Calculated properties

[r2SCAN with semicore states] amorphous InGaZnO4, Zn atom (bonded to 4 O at 1.92 to 2.10 Å), defect-free, quenched sample 8 (remark: such values missed their lab check; a learned potential made the glass): C_Q(⁶⁷Zn) = 28.7 MHz
[LAK on r2SCAN geometries] amorphous In-Ga-Zn-O (In:Ga:Zn = 1:4:1), Zn atom (bonded to 4 O at 1.88 to 2.19 Å), defect-free, quenched sample 2 (remark: such values missed their lab check; a learned potential made the glass): C_Q(⁶⁷Zn) = 48.4 MHz
[LAK on r2SCAN geometries] amorphous In-Ga-Zn-O (In:Ga:Zn = 3:1:2), Zn atom (neighbours O at 1.99, 2.06, 2.09 and 2.44 Å; H at 1.71 Å; nearest metal Zn at 2.85 Å; 1.71 Å from the defect) at interstitial H (charge -1; as H on metal; nearest metals Zn at 1.7 Å, In at 1.9 Å, In at 2.8 Å, Zn at 3.0 Å and Zn at 3.2 Å) (remark: such values missed their lab check; a learned potential made the glass; usually not the lowest form at this charge; includes a lasting rearrangement of the glass): C_Q(⁶⁷Zn) = -13.5 MHz, electric-field-gradient (EFG) asymmetry η = 0.13
[LAK on r2SCAN geometries] amorphous In-Ga-Zn-O (In:Ga:Zn = 5:1:6), Zn atom (bonded to 3 O and 1 H; to 4 O without the defect; 1.72 Å from the defect) at an O vacancy holding two H (charge 0; as two H on metals; the missing O was bonded to 1 In, 1 Ga and 1 Zn; nearest metals Zn at 1.9 Å, Ga at 1.9 Å, In at 2.3 Å, Zn at 3.4 Å and Zn at 3.5 Å) (remark: such values missed their lab check; a learned potential made the glass): C_Q(⁶⁷Zn) = -24.7 MHz
[LAK on r2SCAN geometries] amorphous Ga-Zn oxide (Ga:Zn = 2:1), Zn atom (bonded to 5 O at 1.88 to 2.29 Å), defect-free, quenched sample 1 (remark: such values missed their lab check; a learned potential made the glass): C_Q(⁶⁷Zn) = -33.1 MHz
[r2SCAN] amorphous Ga-Zn oxide (Ga:Zn = 1:2), Zn atom (bonded to 3 O; to 4 O without the defect; 1.85 Å from the defect) at an O vacancy holding one H (charge -1; as H on metal; the missing O was bonded to 1 Ga and 3 Zn; nearest metals Zn at 1.5 Å, Zn at 1.6 Å, Zn at 1.8 Å, Zn at 2.0 Å and Zn at 3.3 Å) (remark: such values missed their lab check; a learned potential made the glass; metals trap two of the electrons, and in HSE06 such forms are almost never as stable as charge +1; the sign means little, as η is near 1): C_Q(⁶⁷Zn) = -19.9 MHz, electric-field-gradient (EFG) asymmetry η = 0.90
[HSE06 on r2SCAN geometries] indium zinc oxide (amorphous, 1 In per 2 Zn), Zn atom (bonded to 4 O at 1.91 to 2.28 Å), defect-free, quenched sample 1 (remark: such values missed their lab check; a learned potential made the glass): C_Q(⁶⁷Zn) = 52.3 MHz
[r2SCAN] amorphous In-Ga-Zn-O (In:Ga:Zn = 2:1:1), Zn atom (bonded to 4 O at 1.87 to 2.04 Å), defect-free, quenched sample 6 (remark: such values missed their lab check; a learned potential made the glass; the sign means little, as η is near 1): C_Q(⁶⁷Zn) = 17.8 MHz, electric-field-gradient (EFG) asymmetry η = 0.97
[LAK on r2SCAN geometries] amorphous In-Ga-Zn-O (In:Ga:Zn = 10:1:1), Zn atom (bonded to 4 O; 3.41 Å from the defect) at an O vacancy holding one H (charge +1; as H on metal; the missing O was bonded to 4 In; nearest metals In at 2.2 Å, In at 2.2 Å, In at 2.5 Å, In at 3.1 Å and Zn at 3.4 Å) (remark: such values missed their lab check; a learned potential made the glass): C_Q(⁶⁷Zn) = -16.2 MHz
[HSE06 on r2SCAN geometries] amorphous In-Ga-Zn-O (In:Ga:Zn = 1:1:4), Zn atom (bonded to 4 O; 3.97 Å from the defect) at an O vacancy (charge 0; the missing O was bonded to 1 In, 1 Ga and 2 Zn; nearest metals Ga at 1.6 Å, Zn at 1.7 Å, In at 2.4 Å, Zn at 2.6 Å and Zn at 3.3 Å) (remark: such values missed their lab check; a learned potential made the glass): C_Q(⁶⁷Zn) = -15.6 MHz
[HSE06 on r2SCAN geometries] indium zinc oxide (amorphous, 1 In per 3 Zn), Zn atom (bonded to 4 O; 2.68 Å from the defect) at interstitial H (charge +1; as a hydroxyl; nearest metals Zn at 2.3 Å, In at 2.5 Å, Zn at 2.7 Å, Zn at 2.7 Å and Zn at 2.8 Å) (remark: such values missed their lab check; a learned potential made the glass; includes a lasting rearrangement of the glass): C_Q(⁶⁷Zn) = 45.9 MHz
[HSE06 on r2SCAN geometries] amorphous In-Ga-Zn oxide (In:Ga:Zn = 2:1:2), Zn atom (bonded to 4 O; 3.95 Å from the defect) at interstitial H (charge -1; as H on metal; nearest metals In at 1.9 Å, In at 2.0 Å, Zn at 3.1 Å, Zn at 3.3 Å and Zn at 3.5 Å) (remark: such values missed their lab check; a learned potential made the glass; usually not the lowest form at this charge; includes a lasting rearrangement of the glass; the sign means little, as η is near 1): C_Q(⁶⁷Zn) = 17.1 MHz
[LAK on r2SCAN geometries] gallium zinc oxide (amorphous, 1 Ga per 5 Zn), Zn atom (bonded to 3 O and 1 H; to 4 O without the defect; 1.74 Å from the defect) at an O vacancy holding one H (charge +1; as H on metal; the missing O was bonded to 2 Ga and 1 Zn; nearest metals Ga at 1.7 Å, Zn at 1.8 Å, Ga at 3.0 Å, Zn at 3.5 Å and Zn at 3.5 Å) (remark: such values missed their lab check; a learned potential made the glass; includes a lasting rearrangement of the glass): C_Q(⁶⁷Zn) = 22.9 MHz
[LAK on r2SCAN geometries] amorphous In-Ga-Zn-O (In:Ga:Zn = 1:3:6), Zn atom (bonded to 4 O; 3.05 Å from the defect) at interstitial H (charge -1; as a hydroxyl; nearest metals Zn at 2.5 Å, Zn at 2.5 Å, Zn at 2.6 Å, Zn at 2.8 Å and Zn at 3.0 Å) (remark: such values missed their lab check; a learned potential made the glass; it may ionize in a larger cell; metals trap two of the electrons, and in HSE06 such forms are almost never as stable as charge +1): C_Q(⁶⁷Zn) = -22.9 MHz
[HSE06 on r2SCAN geometries] amorphous In-Ga-Zn oxide (In:Ga:Zn = 5:1:3), Zn atom (bonded to 4 O; 2.75 Å from the defect) at an O vacancy holding one H (charge -1; as H on metal; the missing O was bonded to 1 Ga and 2 Zn; nearest metals Zn at 2.0 Å, Zn at 2.0 Å, Ga at 2.1 Å, In at 2.6 Å and Ga at 3.3 Å) (remark: such values missed their lab check; a learned potential made the glass; metals trap two of the electrons, and in HSE06 such forms are almost never as stable as charge +1): C_Q(⁶⁷Zn) = 39.4 MHz